DFT results

When a neutral lead vacancy (VPb) in ScPb2NbO6 in Amm2 (calculated in a cell of 30 atoms) is calculated with DFT (PBE), the average nearest-neighbor outward relaxation at the defect site is 0.256 angstrom and the largest displacement of a host atom is 0.413 angstrom.